First-principles data

InGaZnO₄ (amorphous), Ga atom (bonded to 5 O at 1.88 to 1.99 Å), defect-free, melt-quenched sample 2; r²SCAN (remark: such values missed their lab check; a learned potential made the glass); ⁷¹Ga quadrupole coupling constant (C_Q): 28.3 MHz; quadrupolar asymmetry parameter ηQ: 0.22